Simulation summary

[DFT-r2SCAN] TaW2Mo [Imm2]: average volume per atom = 16.3 Å³ per atom
[DFT-HSE06] monoclinic Cs4CrSeS3 [Cm]: average volume per atom = 38.6 Å³ per atom